Computed values

compound  space group  system  method  result
Y2Co5P2  P4/mmm  +3% biaxial strain in the (001) plane, other dimensions held  PBEsol  average nearest-neighbor distance ⟨d_NN⟩ 2.378 Å; shortest center-to-vertex distance in the P coordination polyhedron 2.154 Å; longest P–X distance (X = first-shell neighbor) 2.154 Å
Mg12Zn2In3Ga  P-6, #174  +3% biaxial strain in the (10-10) plane, other dimensions held  r²SCAN  average nearest-neighbor distance ⟨d_NN⟩ 2.907 Å; shortest center-to-vertex distance in the In coordination polyhedron 2.948 Å; longest In–X distance (X = first-shell neighbor) 3.472 Å
Sr2Y2O2S3  C2/m  on the lattice of Sr2Bi2O2S3  r²SCAN  average nearest-neighbor distance ⟨d_NN⟩ 2.396 Å; average distance from the Y site to its first coordination shell 2.062 Å
Mo4ReS9Te  Cm  -2.4% biaxial strain in the (001) plane, other dimensions held  rVV10  average nearest-neighbor distance ⟨d_NN⟩ 2.439 Å; shortest center-to-vertex distance in the Re coordination polyhedron 2.402 Å; longest Re–X distance (X = first-shell neighbor) 2.429 Å